We ran r2SCAN+rVV10 on C₆H₁₄CuN₈O₁₀ in #2 and found that its electrons per atom (filled shells, N 2p) is 3.5, its band centre from the valence band top (filled shells, N 2p) is -5.97 eV, its electrons per atom (filled shells, H 1s) is 0.5 and its band centre from the valence band top (filled shells, H 1s) is -7.32 eV.
When IrPd3Pt12 in P4/mmm is calculated with r2SCAN meta-GGA, the absorption of a small sphere in water (400 to 700 nm) is 10 μm²/μm³ and the absorption of a small sphere in water (700 to 1350 nm) is 1.8 μm²/μm³.
We ran r2SCAN meta-GGA on intermetallic SrSc₄Ni₅ in #123 and found that its width of hyperbolic range is 0.00 eV and its mean interband ε2 from 800 to 2500 nm is 33.
When Ag2SbBS4 in Pmn21 is calculated with r2SCAN meta-GGA, the shear modulus is 19.2 GPa, the Young's modulus is 52.0 GPa, the Poisson ratio is 0.36, the density is 4.83 g/cm³, the hydrostatic bulk modulus is 58.1 GPa and the universal anisotropy index is 3.1.
We ran r2SCAN+rVV10 on K₂LiPbBr₅ (potassium lithium lead bromide) in #36 and found that its band centre from the valence band top (filled shells, Br 4p) is -1.42 eV.
We ran r2SCAN meta-GGA on intermetallic ThCd₂Sn in #123 and found that its resistivity times mean free path along worst axis is 16.7 ×10⁻¹⁶ Ω m².
When CsTlNpSe3 in P21/m is calculated with r2SCAN+rVV10, the formation energy is -1.35 eV/atom.
We ran r2SCAN meta-GGA on intermetallic Ti₃Nb₂Mo₂ in #12 and found that its elastic constant (C44) is 56.9 GPa, its elastic constant (C55) is 43.6 GPa, its elastic constant (C66) is 20.3 GPa, its elastic constant (C15) is -10.2 GPa, its elastic constant (C25) is -5.9 GPa and its elastic constant (C35) is 14.7 GPa.